Calculated properties

At the DD-PBE0 on HSE06 geometries level, a defect pair of Hf at the Ga position and a vacant Ga site (Hf(Ga)–Va(Ga)) in β-Ga2O3 (space group C2/m) (charge 0, spin 1, on the Ga site with 4 O at a mean 1.84 Å and the Ga site with 4 O at a mean 1.84 Å, about C2h symmetry, nucleus: Ga with 4 O at 1.83 to 1.88 Å, 3.28 Å from the atom with the most spin, mean of 4 alike) shows a ⁶⁹Ga quadrupolar coupling constant C_Q of 15.3 MHz and a net unpaired spin inside the atomic Voronoi polyhedron of -0.001 electrons.

According to r2SCAN on HSE06 geometries, Cd at the Ga position (Cd(Ga)) in GaN (gallium nitride) (charge 0, spin 1/2, about Cs symmetry, nucleus: Ga with 4 N at 1.94 to 1.95 Å, 1.95 Å from the atom with the most spin) has a ⁶⁹Ga quadrupolar coupling constant C_Q of 9.39 MHz and a net unpaired spin inside the atomic Voronoi polyhedron of -0.003 electrons.